According to r²SCAN, Ta₂GaC (P6₃/mmc) (at 15 GPa) has a density of states within about 0.2 eV of the Fermi level of 0.320 states/eV per atom.
At the HSE06 level, IrRh₂CoAl₄ (R3̄m) shows a density of states within about 0.2 eV of the Fermi level of 0.219 states/eV per atom.
At the WC level, Pd₂MnGa (Fm3̄m) (at 10 GPa) shows a density of states within about 0.2 eV of the Fermi level of 0.450 states/eV per atom, a mean Fermi velocity of 6.809 10⁵ m/s, a spin polarisation near the Fermi level of -19.12 % and a largest spin moment on one atom of 4.047 μB.
At the r²SCAN level, Ti₃TaAl₂C₂ (P3m1) (-0.75% biaxial strain in the (10-10) plane) shows a density of states within about 0.2 eV of the Fermi level of 0.344 states/eV per atom, an energy relative to the unstrained cell of 1.903 meV/atom and a mean in-plane stress, positive in tension of -2.833 GPa.
At the HSE06 level, NbWO4 (Cmmm) shows a density of states within about 0.2 eV of the Fermi level of 0.282 states/eV per atom.
According to LAK, Lu₃SnC (Pm3̄m) has a density of states within about 0.2 eV of the Fermi level of 0.385 states/eV per atom.
According to r²SCAN, HfPd₆Sn (P4/mmm) has a density of states within about 0.2 eV of the Fermi level of 0.185 states/eV per atom.
According to TM, Mo₄Re (I4/m) has a density of states within about 0.2 eV of the Fermi level of 0.813 states/eV per atom.